First-principles data

When an O atom (bonded to 2 In and 1 Zn; 3.93 Å from the defect) at an O vacancy holding one H (charge -1; as H on metal; the missing O was bonded to 2 In and 1 Zn; nearest metals In at 2.0 Å, In at 2.1 Å, Zn at 2.7 Å, Zn at 3.5 Å and In at 3.6 Å) in a-InGaZnO4 at a low density of 5.53 g/cm³ is calculated with HSE06 on r2SCAN geometries (remark: such values missed their lab check; a learned potential made the glass; it may ionize in a larger cell; metals trap two of the electrons, and in HSE06 such forms are almost never as stable as charge +1), the quadrupole coupling C_Q of ¹⁷O is 5.01 MHz.